First-principles data

Formula, Space group, System, Method, Remark, Result
ScYSi2O7, "C2, No. 5", "+3% biaxial strain parallel to (010), zero out-of-plane strain", PBEsol, doubtful, energy relative to the unstrained cell 23.92 meV/atom
TiHfPb2S6, "Pmm2, No. 25", under 2 GPa pressure, PBE, doubtful, electron effective mass 0.47 electron masses